Simulation summary

According to r2SCAN, strontium hafnium fluoride (SrHf₂F₁₁) (#72) has a theoretical band gap of the insulating spin channel of 7.85 eV.